Compound & Functional & Remark & Result \\
\hline
amorphous Hf40Y23Al21Zr16 oxynitride with 7% N & r2SCAN+rVV10 & a learned potential made the glass & mean Born charge (Al) 2.93 e; mean Born charge (Hf) 4.82 e; mean Born charge (N) -2.98 e; mean Born charge (O) -2.42 e; mean Born charge (Y) 3.88 e; mean Born charge (Zr) 4.95 e \\
amorphous Si66Al26Ba8 oxynitride with 34% N & r2SCAN+rVV10 & a learned potential made the glass & mean Born charge (Al) 2.69 e; mean Born charge (Ba) 2.69 e; mean Born charge (N) -2.16 e; mean Born charge (O) -1.84 e; mean Born charge (Si) 3.13 e \\
amorphous Al50Hf50 oxide & r2SCAN+rVV10 & a learned potential made the glass & mean Born charge (Al) 2.96 e; mean Born charge (Hf) 4.76 e; mean Born charge (O) -2.21 e \\
melt-quenched amorphous Ge$_{0.13}$Te$_{0.11}$Se$_{0.27}$S$_{0.49}$ & r2SCAN+rVV10 & a learned potential made the glass & mean Born charge (Ge) 2.56 e; mean Born charge (S) -0.77 e; mean Born charge (Se) -0.24 e; mean Born charge (Te) 0.82 e \\